Calculated properties

* boron-doped amorphous silica (4 B per 15 Si, Si$_{30}$B$_8$O$_{72}$ supercell), one He atom: rev-vdW-DF2 on r2SCAN+rVV10 geometries (remark: not checked against measurements; the glass is a bond-switching model) ΔE$_{sol}$ (free gas → lowest-energy site, negative if exothermic, median over 5 cells) -0.06 eV
* aqueous conversion of [Ba(OH)(H2O)7]⁺ (dodecahedral, singlet) to [Ba(OH)(H2O)5]⁺ (octahedral, singlet), balanced by liquid water: PBE0-D3(BJ)/SMD//B3LYP-D4 with no outer waters (remark: not checked against measurements) standard-state Gibbs free energy change (25 °C) 10.6 kJ/mol
* one carbon atom introduced into the amorphous Ti$_{35}$Al$_{15}$N$_{50}$ structure, in one cell, at the highest saddle of the easiest endless path, with nearby atoms N 1.90, Ti 1.94, Ti 2.15, Ti 2.19 Å away, without zero-point energy: r2SCAN meta-GGA (remark: not checked against measurements; the glass itself settled at a site, which makes this unsure; for H in metallic glasses such barriers are mostly above the measured ones; a learned potential made the glass) E$_a$ for diffusion 3.32 eV
* bare 4H-SiC(11-20), C atom (in C5H7O2; bonded to H and 2 C, and to C of the surface) of reacted acetylacetone (enol) (split into C5H7O2 (on C and Si) and H (on C)), coverage 0.93 per nm²: PBEsol ΔSCF on r2SCAN+rVV10 geometries (remark: other products may be lower) C 1s binding energy (referenced to the vacuum level of the adsorbate-free surface, calibrated to one measured line) 289.86 eV, E$_B$(C 1s) − E$_B$(substrate C 1s) 1.76 eV
* zinc-blende BP, Rh-for-B substitution (RhB), in the growth that favours it most, with chemical potentials relative to the elements of -0.95 eV for Rh and -0.33 eV for B: r2SCAN with HSE06 band edges (remark: the defect may not keep this charge in a larger cell; not checked against measurements) defect formation energy ΔH$_D$,q (q = -2, E$_F$ = E$_V$) 8.07 eV
* bare MgO(100), ordered monolayer of the amine C18H39N (R-NH2 → RNH2*, R = octadecyl), 3.79 molecules per nm², 1 per cell: optB88-vdW on rev-vdW-DF2 geometries (remark: not checked against measurements) average reaction energy per adsorbate (uncoated surface and gas as reference, negative = favourable) -2.77 eV
* reaction 1/3 [CuI]3(g) + BH3(g) → Cu(s) + BH2I(g) + 1/2 H2(g): ωB97M(2) with measured sublimation enthalpies (remark: the same calculation in ωB97M-V missed its lab check) 298 K reaction enthalpy -0.09 eV
* CH$_3$C(O)O/Ir(100): rev-vdW-DF2 (remark: this method missed its lab check) formation energy E$_f$ with respect to gaseous CH$_4$, H$_2$O and H$_2$ 1.22 eV
* MgZnO$_2$ (Pmc2₁) with 3.12% Zr on the Mg site, 6.6×10²⁰ Zr atoms/cm³, ordered alloy, periodic array of neutral dopants, at the undoped r2SCAN lattice, no spin-orbit coupling: TASK on r2SCAN geometries (remark: not checked against measurements) zone-folding-corrected Fermi velocity ratio v$_F$(doped)/v$_F$(undoped band) 1, unfolded-band spectral weight at k$_F$ 95 %, Zr band character at E$_F$ 1.1 %, projected weight of the undoped band on the atom to be replaced, at the Fermi surface 0.2 %
* amorphous In-Ga-Zn oxide (In:Ga:Zn = 2:1:2), O atom (neighbours Ga at 1.91 Å (which has 4 O), Zn at 2.02 Å (4 O), Zn at 2.15 Å (4 O), In at 2.18 Å (5 O); 2.38 Å from the defect) at an O vacancy (charge +2; the missing O was bonded to 1 In, 1 Ga and 2 Zn; nearest metals Ga at 2.1 Å, Zn at 2.4 Å, In at 2.6 Å, Zn at 2.8 Å and In at 3.1 Å), 1 eV broadening, energy scale calibrated to ZnO's measured peak: r2SCAN with half a core hole (remark: not checked against measurements; a learned potential made the glass; includes a lasting rearrangement of the glass) O K-edge XANES peak height (absolute cross section, peak 1 of 4) 1.14 Mb, O K-edge absorption cross section at the 2nd of 4 peaks 1.08 Mb, O K-edge XAS peak height (absolute cross section, 3rd of 4 peaks) 0.61 Mb, σ$_{peak}$ (O K-edge, peak 4 of 4) 0.51 Mb
* m-HfO$_2$, Nb-Sc pair (NbHf–ScHf), charge -1, spin 1/2, about C1 symmetry, nucleus: Hf with 7 O at 2.02 to 2.26 Å, 3.39 Å from the atom with the most spin: HSE06 hybrid DFT (remark: hardly checked against measurements for such a metal; the isotropic part lacks core polarization) isotropic hyperfine coupling constant of ¹⁷⁷Hf 25.0 MHz, ¹⁷⁷Hf anisotropic hyperfine parameter b (A∥ = a + 2b) 0.54 MHz
* the gas-phase protolysis CrO2Cl2 + CH3CH(CH3)OH → CrO2(CH3CH(CH3)O)Cl + HCl: CCSD(T)//ωB97X-D3(BJ) (remark: the same calculation in ωB97M-V missed its lab check on transition metals' reaction enthalpies) ΔH$_r$(T = 298 K) -19.3 kJ/mol
* AlN, Os-for-Al substitution (OsAl), charge +3, spin 1, about C3v symmetry, nucleus: N with 4 Al at 1.87 to 1.98 Å, 2.91 Å from the atom with the most spin: r2SCAN on HSE06 geometries (remark: in a test radical the isotropic part was over 25% off the all-electron value) ¹⁴N isotropic hyperfine coupling constant -1.06 MHz, ¹⁴N anisotropic hyperfine constant b (A∥ = a + 2b) 0.01 MHz
* adsorbate-free Ge(100) with tilted dimers in a p(2×2) arrangement, band of the Mo-Cl stretch of Cl bonded to Mo (one mode per cell) at the reacting site before the step MoO2Cl* → MoO2* + Cl* (earlier: MoO2Cl2 dissociates at its bond to Cl), 1.3 nm² cell: rev-vdW-DF2 (remark: not checked against measurements) infrared intensity per cell for polarization perpendicular to the surface 39 km/mol
* ZnInGaO$_4$ (space group R3m), interstitial B (B$_{i}$), ordered model, charge +3, no free-carrier scattering, 1e20 defects/cm³, 300 K, relaxation-time approximation: PBEsol (partly with r2SCAN force constants) + T-matrix and Boltzmann transport (remark: the same calculation in r2SCAN missed its lab check on dopants that give free carriers; the defect's scattering is probably a little low; the real, disordered material conducts heat much less well) frequency below which phonons carry 50% of the heat 1.2 THz, phonon mean free path ℓ at which the normalised accumulated κ is 50% 230 nm
* GeH$_2$(OH)-GeH$_3$ + H$_2$SO$_5$ reaction in water (Ge–Ge bond oxidation, Ge cluster model), 3 further explicit waters, etchant at 1 mol/L, its parts already together, multistep oxidation: r2SCAN-D4/SMD//B3LYP-D4 (remark: this method missed its lab check; the change with temperature is unreliable; B3LYP-D4 and ωB97M-V disagree, so the saddle may be misplaced; ωB97M-V's barriers for Ge and SiGe are far above those from measured etch rates) log₁₀(k$_{TST}$/s⁻¹) per bond (80 °C, [preassociated etchant] = 1 M) 2.8, log₁₀(k$_{TST}$/s⁻¹) per bond (130 °C, [preassociated etchant] = 1 M) 3.0